First-principles data

r²SCAN run on intermetallic Rh2AuIn (P4/mmm) finished: magnetic moment = 0.17 Bohr magnetons per atom
r²SCAN run on cesium cadmium zinc fluoride (CsCdZnF6) (Imma) finished: magnetic moment = 0.11 Bohr magnetons per atom
r²SCAN run on sodium silver uranium sulfide (Na2Ag2US4) (C2/m) finished: magnetic moment = 0.22 Bohr magnetons per atom
r²SCAN run on Ba2UN3 (Cmme) finished: magnetic moment = 0.00 Bohr magnetons per atom
r2SCAN+rVV10 run on potassium vanadium selenide (K2VSe3) (P-1) finished: magnetic moment = 0.00 Bohr magnetons per atom
r2SCAN+rVV10 run on PdIBr4 (P-1) finished: magnetic moment = 0.00 Bohr magnetons per atom
r2SCAN+rVV10 run on BaCuCrTe3 (P21/m) finished: magnetic moment = 0.00 Bohr magnetons per atom
r2SCAN+rVV10 run on silver neptunium iodide (Ag3NpI8) (R-3m) finished: magnetic moment = 0.17 Bohr magnetons per atom
r2SCAN+rVV10 run on La6IrSb2 (P-62m) finished: magnetic moment = 0.20 Bohr magnetons per atom
r2SCAN+rVV10 run on sodium silver neptunium chloride (NaAgNpCl6) (P-31c) finished: magnetic moment = 0.33 Bohr magnetons per atom
r²SCAN run on AcPuO4(OH)2 (P-1) finished: magnetic moment = 0.00 Bohr magnetons per atom
r2SCAN+rVV10 run on Tl3Np2VSe6 (C2/m) finished: magnetic moment = 0.83 Bohr magnetons per atom
r2SCAN+U run on In2CuGeO6 (P1) finished: magnetic moment = 0.00 Bohr magnetons per atom
r2SCAN+U run on CaVF6 (C2/m) finished: magnetic moment = 0.12 Bohr magnetons per atom
r²SCAN run on intermetallic Ni2Au (Fd-3m) finished: magnetic moment = 0.35 Bohr magnetons per atom
r²SCAN run on full-Heusler MnRh2Sb (Fm-3m) finished: magnetic moment = 1.38 Bohr magnetons per atom
r²SCAN run on barium platinum oxide (BaPt2O6) (P-31m) finished: magnetic moment = 0.00 Bohr magnetons per atom
r²SCAN run on intermetallic La8Co3Au2 (C2/m) finished: magnetic moment = 0.00 Bohr magnetons per atom
r2SCAN+U+rVV10 run on Na3Tl3MnBr8 (R-3m) finished: magnetic moment = 0.00 Bohr magnetons per atom
r²SCAN run on calcium copper nitride (Ca2CuN2) (I4/mmm) finished: magnetic moment = 0.19 Bohr magnetons per atom
r2SCAN+rVV10 run on aluminum niobium telluride (AlNb2Te4) (P2_1/c) finished: magnetic moment = 0.07 Bohr magnetons per atom
r²SCAN run on intermetallic Ta4Mn5Al (P4/mmm) finished: magnetic moment = 0.57 Bohr magnetons per atom
r²SCAN run on intermetallic Ta4Nb3Fe (P4/mmm) finished: magnetic moment = 0.10 Bohr magnetons per atom
r²SCAN run on intermetallic V3Fe4Zn (R-3m) finished: magnetic moment = 0.59 Bohr magnetons per atom